crystal & system & functional & remark & result \\
\hline
α-cristobalite SiO$_2$(101) slab bearing 4.9 single silanols (≡Si-OH) per square nanometer of surface & band of the antisymmetric Si-O stretch of O bonded to C and Si (mixed with the O-C stretch of CH3 bonded to O; 2 modes per cell) at the reacting site after the step O-H* + Si(nPr)(OMe)3 → O-Si(OMe)3* + C3H8, cell area 1.6 nm² & rev-vdW-DF2 & such values missed their lab check in r2SCAN+rVV10; the product may have lower forms & intensity-weighted mean harmonic frequency 817 1/cm \\
otherwise H-covered Si(110) & band of the symmetric Si-Cl stretch of Cl bonded to Si (mixed with the motion of the slab's own bonds; Si-Si stretch of Si bonded to three Cl and Si; the lower in wavenumber of 2 such; one mode per cell) at the reacting site after the step SiCl4(g) → SiCl3* + Cl* (at two bonded surface atoms (bare Si and bare Si)), 1.3 nm² cell & r²SCAN+rVV10 & the product may have lower forms; less sure, as it couples to atoms that were held & harmonic frequency ω 384 1/cm; harmonic wavenumber after deuteration (H → D) 383 1/cm \\